Computed values

- triclinic Ca2TiWO6 [No. 2]: r2SCAN+U shear modulus G 69.7 GPa, Young's modulus (Y) 186 GPa, lateral contraction ratio ν 0.33, mass density 5.79 g/cc, bulk modulus −V(∂P/∂V) 181 GPa, universal anisotropic index 1.5
- hexagonal Mg5Ir2 [No. 194]: r2SCAN interband imaginary permittivity ε″ at 0.5 eV 46, interband imaginary permittivity ε″ at 0.75 eV 41, interband imaginary permittivity ε″ at 1 eV 34, interband imaginary permittivity ε″ at 1.25 eV 37, interband imaginary permittivity ε″ at 1.5 eV 27, interband imaginary permittivity ε″ at 2 eV 16